Calculated properties

Compound; System; Method; Remark; Arrhenius E_des for intact molecular desorption at 400 °C [eV]; log10 k_des (k_des in s⁻¹) for desorption of the intact molecule at 250 °C; log10 k_des (k_des in s⁻¹) for desorption of the intact molecule at 400 °C; log10 k_des (k_des in s⁻¹) for desorption of the intact molecule at 550 °C
amorphous SiO2 with 4.1 OH per nm²; "MoCl5 adsorbed on a full inhibitor layer of pivalic acid (bound by tBuCOOH + OH* → C5H9O2* + H2O; 2.8 per nm²), less one molecule per cell,, 1.45 nm² cell"; transition-state theory on optB88-vdW//r2SCAN+rVV10; "not checked against measurements; one patch of a glass that a learned potential made; the slab has a lower form; with estimated vibrations"; 1.18; 6.1; 8.7; 10.3